DFT results

r2SCAN+rVV10 gives the band of the O-H stretch of hydrogen-bonded OH bonded to Ga and In (the higher in wavenumber of 2 such; one mode per cell) at the reacting site before the step O-SiH2(NEt2)* + H2O → O-SiH2(OH)* + HNEt2 (earlier: SiH2(NEt2)2 binds at O-H and loses NEt2 as HNEt2) on amorphous InGaZnO4 with 6.9 OH per nm² (1.2 nm² cell) (remark: such values missed their lab check in r2SCAN+rVV10; one small patch, and a learned potential made the glass) a vibrational frequency in the harmonic approximation of 3412 cm^-1 and a harmonic vibrational frequency upon H-to-D isotopic substitution of 2489 cm^-1.